{"formula": "Pd atom occupying an Ta site in amorphous Ta50C25N25", "case": "mean over sites", "xc": "RPBE on r²SCAN geometries", "remark": "not checked against measurements; a learned potential made the glass; some hops differ from the host atom's; only 2 sites gave a value; sites were chosen for an easy hop of the host's atom", "binding energy to a neighbouring Ta vacancy (positive if they attract) [eV]": -0.37}
{"formula": "amorphous mixed oxide of indium, gallium and zinc in the atomic proportions 3:2:1", "case": "In atom (bonded to 5 O and 1 H; to 6 O without the defect; 1.95 Å from the defect) at an O vacancy holding one H (charge -1; as H on metal; the missing O was bonded to 4 In; nearest metals In at 1.9 Å, In at 2.1 Å, In at 2.4 Å, In at 2.9 Å and Ga at 3.5 Å)", "xc": "DFT-r2SCAN", "remark": "not checked against measurements; a learned potential made the glass; it may ionize in a larger cell; metals trap two of the electrons, and in HSE06 such forms are almost never as stable as charge +1; without the cell's charged background, about 0.2 eV higher per unit of positive charge; with the core hole its sign may differ", "initial-state In 1s binding-energy shift (relative to its element's mean in the defect-free film) [eV]": 0.22, "initial-state In 1s binding-energy shift (relative to the same atom without the defect) [eV]": 0.20}
{"formula": "diffusion of the interstitial O along the coincidence interface of C54 TiSi2(001) with two sheets of graphene", "case": "matched at 1:4 surface cells, rotated by 0.1°, graphene strained by -2.8% and -3.4%, with a the shortest axis and c the longest", "xc": "rev-vdW-DF2", "remark": "the same calculation in r2SCAN missed its lab check; an idealized interface", "segregation energy from the same defect in bulk TiSi2 (negative if bound) [eV]": -2.56}
{"formula": "gaseous P(NHtBu)2", "case": "name: bis(tert-butylamido)phosphorus", "xc": "ωB97M-V//ωB97X-D3(BJ)", "remark": "not checked against measurements", "adiabatic electron affinity [eV]": 0.64}
{"formula": "zincblende GaP", "case": "defect pair of a substitutional zinc impurity at the gallium site and a vacancy on the phosphorus sublattice, charge +1, spin 1/2, about C3v symmetry, nucleus: P with 4 Ga at 2.36 Å, 5.8 Å from the atom with the most spin, mean of 3 alike", "xc": "DD-PBE0 on HSE06 geometries", "remark": "this charge is never the stable one", "net spin on the atom (in its Voronoi cell) [electrons]": 0.008}
{"formula": "a free-standing (101) film of 6 cation layers cut from tetragonal (P42/nmc) Hf0.5Zr0.5O2", "case": "indexed on a 3.6 × 3.6 × 5.2 Å cell, Hf and Zr in alternate planes, with 2 H2O taken up on each face, doped with 1 La for Hf and 1 interstitial H per 45 Å² cell, dopants in the outermost cation layer at the face with the higher vacuum level before doping", "xc": "PBEsol on r²SCAN+rVV10 geometries", "remark": "not checked against measurements", "solution energy (taking up hexagonal La2O3 and H2O and giving off monoclinic HfO2) [eV per La]": -1.550}
{"formula": "Al2SiO5/GaN(0001)", "case": "Ga atom (bonded to 1 F at 1.84 Å and 3 N at 1.92 to 1.94 Å; bonded to the added F; 1.0 Å into the GaN from the interface at the Ga face (0001) of GaN) at a Ga dangling bond (backed by three N) with added F (charge 0; 0.2 Å into the GaN from the interface at the Ga face (0001) of GaN) in a stack", "xc": "r²SCAN ΔSCF on HSE06 geometries", "remark": "atoms' shifts narrowly missed their lab check; one small model of the interface", "core-level Ga 2p binding-energy shift (relative to the same atom without the defect) [eV]": 0.72}
{"formula": "single O vacancy near where noncrystalline Al2O3 meets the (11-20) face of ZnO", "case": "2.4 Å into the ZnO from interface 2, at a site bonded to 4 Zn", "xc": "DFT-r2SCAN", "remark": "one site in one model; a metastable level in HSE06; not converged with the cell's size; the same calculation in HSE06 missed its lab check", "transition level above valence band of ZnO (+2/+1) [eV]": 1.19, "transition level above valence band of ZnO (+1/0) [eV]": 0.80}
{"formula": "amorphous Ga-Zn oxide (Ga:Zn = 5:1)", "case": "O atom (bonded to 2 Ga and 1 Zn; 3.56 Å from the defect) at an O vacancy (charge 0; the missing O was bonded to 3 Ga; nearest metals Ga at 1.6 Å, Ga at 1.7 Å, Ga at 2.1 Å, Zn at 2.8 Å and Ga at 3.0 Å)", "xc": "DFT-r2SCAN", "remark": "such values missed their lab check; a learned potential made the glass", "quadrupole coupling C_Q of ¹⁷O [MHz]": 5.74, "field-gradient asymmetry η": 0.04}
{"formula": "Hf", "sg": "P63/mmc, #194", "case": "vacancy-assisted titanium migration, on Hf's site, paired with a vacancy of Hf", "xc": "optB86b-vdW on r²SCAN geometries", "remark": "not checked against measurements", "migration barrier (in all three dimensions) [eV]": 0.99, "top of the highest hop in which the guest moves (above the lowest guest-vacancy pair) [eV]": 0.99, "solute-vacancy binding energy (positive if they attract) [eV]": 0.01}
{"formula": "amorphous Ga-Zn oxide (Ga:Zn = 1:1)", "case": "Ga atom (neighbours O at 1.81, 1.82 and 1.88 Å; H at 1.66 Å; nearest metal Zn at 2.93 Å; 1.66 Å from the defect) at an O vacancy holding two H (charge +2; as one H on metal and a hydroxyl; the missing O was bonded to 2 Ga and 1 Zn; nearest metals Zn at 1.7 Å, Ga at 1.8 Å, Ga at 3.0 Å, Ga at 3.1 Å and Ga at 3.6 Å)", "xc": "LAK on r²SCAN geometries", "remark": "such values missed their lab check; a learned potential made the glass; includes a lasting rearrangement of the glass", "quadrupole coupling C_Q of ⁷¹Ga [MHz]": -14.3, "field-gradient asymmetry η": 0.43}
{"formula": "wurtzite AlN", "sg": "P63mc", "case": "Ni on Al's site, charge -2, spin 1/2, about Cs symmetry, nucleus: Al with 4 N at 1.82 to 1.93 Å, 3.05 Å from the atom with the most spin", "xc": "DD-PBE0 on HSE06 geometries", "quadrupole coupling eQVzz/h of ²⁷Al [MHz]": -7.60, "net spin on the atom (in its Voronoi cell) [electrons]": 0.001}